Computed values

Ca-Hf-Zn compound CaHf4Zn5 in P4/mmm, (101) surface, 13.0 Å film; r2SCAN+SOC (remark: doubtful: it includes the strain energy of another functional's geometry); specific surface energy 1.81 J/m^2